According to optPBE-vdW, SnPSe (space group Immm) (remark: doubtful: the gap is so narrow that the bands may be inverted) has a hole effective mass (harmonic mean over directions) of 0.700 m_0. According to vdW-DF2, MgTiO3 (space group Cmc21) has a hole effective mass (harmonic mean over directions) of 1.766 m_0. According to r²SCAN+D3(BJ), BaHfSb₂O₈ (space group C2/m) (remark: doubtful) has a hole effective mass (harmonic mean over directions) of 3.544 m_0. At the WC level, Al₃NP₂ (space group Imm2) (remark: doubtful: the gap is so narrow that the bands may be inverted) shows a hole effective mass (harmonic mean over directions) of 0.498 m_0. According to HSE06, ordered MnAs₂.₅P₁.₅ (space group P1) has a hole effective mass (harmonic mean over directions) of 1.518 m_0 and an energy of mixing ΔE_mix (reference states: MnP₄ and MnAs₄, both in space group P-1) of 51.78 meV per atom. According to PBEsol, CdZn₆Te₇ (space group R3m) has a hole effective mass (harmonic mean over directions) of 0.263 m_0, a G_VRH of 22.05 GPa, a modulus of elasticity (Hill average) of 57.46 GPa, a C11 of 82.13 GPa and a C12 of 33.19 GPa. According to optPBE-vdW, BaPb2SnTe4 (space group P2/m) (remark: doubtful) has a hole effective mass (harmonic mean over directions) of 0.206 m_0. At the PBEsol+D3 level, Mg₂HgTe₃ (space group Cc) shows a hole effective mass (harmonic mean over directions) of 0.330 m_0. According to vdW-DF2, Sc3InAl2N6 (space group P-3m1) has a hole effective mass (harmonic mean over directions) of 0.659 m_0. At the r²SCAN level, YSbO₄ (space group Cmmm) shows a hole effective mass (harmonic mean over directions) of 1.995 m_0, a G_VRH of 81.27 GPa, a modulus of elasticity (Hill average) of 211.1 GPa, a Poisson's ratio (Hill) of 0.299 and a longitudinal wave speed c_L in a polycrystal of 7.041 km/s. At the HSE06+D3(BJ) level, La₄TeSe₃S₂ (space group Pm) (remark: doubtful) shows a hole effective mass (harmonic mean over directions) of 1.189 m_0. According to PBEsol, CaSrSi (space group F-43m) has a hole effective mass (harmonic mean over directions) of 0.503 m_0, a G_VRH of 20.07 GPa, a modulus of elasticity (Hill average) of 50.46 GPa, a C11 of 75.61 GPa and a C12 of 14.09 GPa.